Simulation summary

According to ωB97M-V//ωB97X-D3(BJ), the unimolecular decomposition AsHF⁻ → H + AsF⁻ in vacuum (remark: not checked against measurements) has a dissociation energy at 0 K of 2.97 eV.
According to ωB97M-V//ωB97X-D3(BJ), the unimolecular decomposition WSF2⁻ → S⁻ + WF2 in vacuum (remark: not checked against measurements; unsure, as CCSD(T) disagrees; a ground state's spin is unsure) has a dissociation energy at 0 K of 4.69 eV.
At the ωB97M-V//ωB97X-D3(BJ) level, gas-phase I⁻ elimination from CH2FI⁻ (a complex of weakly interacting fragments) to form CH2F (remark: not checked against measurements) shows a dissociation energy at 0 K of 0.26 eV.
At the ωB97M-V//ωB97X-D3(BJ) level, the gas-phase dissociation Zn(OH)(acac)⁺ → Zn(acac)⁺ + OH (acac: acetylacetonato) (remark: not checked against measurements) shows a dissociation energy at 0 K of 2.41 eV.
At the ωB97M-V//ωB97X-D3(BJ) level, the gas-phase dissociation SeH(SiMe3)⁻ (in loosely held pieces) → Se(SiMe3)⁻ + H (remark: not checked against measurements; the ion is at best metastable) shows a dissociation energy at 0 K of 0.26 eV.
According to ωB97M-V//ωB97X-D3(BJ), the gas-phase dissociation IrOBr⁻ → IrO + Br⁻ (remark: not checked against measurements; unsure, as CCSD(T) disagrees; a ground state's spin is unsure) has a dissociation energy at 0 K of 2.81 eV.
According to ωB97M-V//ωB97X-D3(BJ), the unimolecular decomposition CuCl(PF3)⁻ → Cl⁻ + Cu(PF3) in vacuum (remark: not checked against measurements) has a dissociation energy at 0 K of 2.36 eV.
According to ωB97M-V//ωB97X-D3(BJ), loss of neutral OH from TiF3(OH)⁻ to form TiF3⁻ in the gas phase (remark: not checked against measurements) has a dissociation energy at 0 K of 4.73 eV.
At the ωB97M-V//ωB97X-D3(BJ) level, the gas-phase dissociation W(CO)5(NCMe)⁺ → W(CO)4(NCMe) + CO⁺ (NCMe: acetonitrile) (remark: not checked against measurements; far from the other functionals) shows a dissociation energy at 0 K of 9.01 eV.
According to ωB97M-V//ωB97X-D3(BJ), the gas-phase dissociation AlCl(OSiMe3)⁻ → Al(OSiMe3) + Cl⁻ (remark: not checked against measurements) has a dissociation energy at 0 K of 1.42 eV.
At the ωB97M-V//ωB97X-D3(BJ) level, the gas-phase dissociation Si2H5(NiPr2)⁻ → SiH3SiH2NCH(CH3)2⁻ + iPr (parent molecule: (diisopropylamino)disilane) (remark: not checked against measurements; the ion is at best metastable) shows a dissociation energy at 0 K of 0.72 eV.
According to ωB97M-V//ωB97X-D3(BJ), the gas-phase dissociation GeMe2(vinyl)⁺ → GeMe2⁺ + C2H3 (remark: not checked against measurements) has a dissociation energy at 0 K of 4.06 eV.
At the ωB97M-V//ωB97X-D3(BJ) level, the gas-phase dissociation SnH3(OSiMe3)⁻ → SnH2(OSiMe3)⁻ + H (remark: not checked against measurements) shows a dissociation energy at 0 K of 0.94 eV.
At the ωB97M-V//ωB97X-D3(BJ) level, the gas-phase dissociation SiH3(Me-amd)⁻ → SiH2(Me-amd)⁻ + H (Me-amd: N,N'-dimethylacetamidinato) (remark: not checked against measurements; the ion is at best metastable; a dipole-bound anion wouldn't show in this basis) shows a dissociation energy at 0 K of 1.56 eV.
At the ωB97M-V//ωB97X-D3(BJ) level, Ag(NH3)⁺ formation from gaseous AgCl(NH3)⁺ by neutral loss of Cl (remark: not checked against measurements) shows a dissociation energy at 0 K of 0.80 eV.
At the ωB97M-V//ωB97X-D3(BJ) level, the gas-phase dissociation ZnMe(OH)⁺ → Zn(OH) + CH3⁺ (remark: not checked against measurements) shows a dissociation energy at 0 K of 2.86 eV.
According to ωB97M-V//ωB97X-D3(BJ), the gas-phase dissociation Si(OMe)3(OAc)⁻ → Si(OMe)2(OAc)⁻ (rearranged) + OCH3 (remark: not checked against measurements; the ion is at best metastable) has a dissociation energy at 0 K of 2.89 eV.
According to ωB97M-V//ωB97X-D3(BJ), the dissociation of RuO(OH)⁺ into RuO and OH⁺ in the gas phase (remark: not checked against measurements) has a dissociation energy at 0 K of 8.46 eV.
At the ωB97M-V//ωB97X-D3(BJ) level, the unimolecular decomposition AlH2(SH)⁻ → H⁻ + AlH(SH) in vacuum (remark: not checked against measurements) shows a dissociation energy at 0 K of 3.17 eV.
At the ωB97M-V//ωB97X-D3(BJ) level, the gas-phase dissociation Zn(SiH3)⁺ → Zn⁺ + SiH3 (remark: not checked against measurements) shows a dissociation energy at 0 K of 3.26 eV.
According to ωB97M-V//ωB97X-D3(BJ), the gas-phase dissociation GaOCl⁻ → GaO⁻ + Cl (remark: not checked against measurements) has a dissociation energy at 0 K of 2.92 eV.
At the ωB97M-V//ωB97X-D3(BJ) level, MoHF2⁺ formation from gaseous MoHF3⁺ by neutral loss of F (remark: not checked against measurements) shows a dissociation energy at 0 K of 4.64 eV.
At the ωB97M-V//ωB97X-D3(BJ) level, the unimolecular decomposition NbOCl⁻ → O⁻ + NbCl in vacuum (remark: not checked against measurements) shows a dissociation energy at 0 K of 7.57 eV.
According to ωB97M-V//ωB97X-D3(BJ), the gas-phase dissociation AlCl(SMe)⁺ → AlCl + SMe⁺ (remark: not checked against measurements) has a dissociation energy at 0 K of 3.66 eV.